Computed values

Calculations on Ag3SF2 (Immm) with DFT-PBEsol yield a softest optical mode frequency at q = 0 (negative if unstable) of 17.88 1/cm.

Calculations on Ba3In2Ge2 (Immm) with PET-MAD-S 1.6 (machine-learned potential) yield a softest optical mode frequency at q = 0 (negative if unstable) of 46.08 1/cm.

Calculations on Mo2Al (No. 164) with EAM (force field) yield a softest optical mode frequency at q = 0 (negative if unstable) of 129.1 1/cm.

With PET-OMat-S (machine-learned potential), we obtain for Pd2Au3CuSn6 (No. 164) a softest optical mode frequency at q = 0 (negative if unstable) of 32.88 1/cm.

Calculations on AuAsTe (No. 2) with DFT-PBEsol yield a softest optical mode frequency at q = 0 (negative if unstable) of 47.09 1/cm.

Calculations on Mn4Co3Ni (No. 139) with DFT-PBEsol yield a softest optical mode frequency at q = 0 (negative if unstable) of 197.2 1/cm.

With DFT-PBEsol, we obtain for Ti4AgZn (No. 123) a softest optical mode frequency at q = 0 (negative if unstable) of 94.83 1/cm.

With DFT-PBEsol, we obtain for NbWMo2C2 (No. 4) a softest optical mode frequency at q = 0 (negative if unstable) of 123.0 1/cm.

Calculations on BaPtBi3 (No. 31) with DFT-PBEsol yield a softest optical mode frequency at q = 0 (negative if unstable) of 25.20 1/cm.

Calculations on Mo3Cr (No. 123) with DFT-PBEsol yield a softest optical mode frequency at q = 0 (negative if unstable) of 136.1 1/cm.

Calculations on SrNiSi2 (R-3m) with DFT-PBEsol yield a softest optical mode frequency at q = 0 (negative if unstable) of 127.5 1/cm.

Calculations on La2PtN2 (I4/mmm) with MACE-MPA-0 (machine-learned potential) yield a softest optical mode frequency at q = 0 (negative if unstable) of 71.69 1/cm.

With PET-OMat-S (machine-learned potential), we obtain for Cs2NiCl5 (No. 107) a softest optical mode frequency at q = 0 (negative if unstable) of 38.40 1/cm.

With PET-MAD-S 1.6 (machine-learned potential), we obtain for TaIrAl (No. 189) a softest optical mode frequency at q = 0 (negative if unstable) of 50.04 1/cm.

Calculations on CoAgCu (No. 12) with DFT-PBEsol yield a softest optical mode frequency at q = 0 (negative if unstable) of 88.68 1/cm.

With MACE-MPA-0 (machine-learned potential), we obtain for Mg4In2N (No. 141) a softest optical mode frequency at q = 0 (negative if unstable) of 58.19 1/cm.